Within HISS, interstitial Ti in 4H-SiC [P63mc] (net spin 2 μB at charge +2 and 3 μB at charge +1) (remark: such barriers missed their lab check, and real ones can be far lower) is found to have a classical electron trapping barrier from configuration-coordinate potential energy curves, defect charge +2 before capture of 1.00 eV, a Marcus barrier for electron capture in charge state +2 of 0.77 eV and a hole capture barrier E_b (classical, CCD, initial charge state q = +1) of 2.37 eV.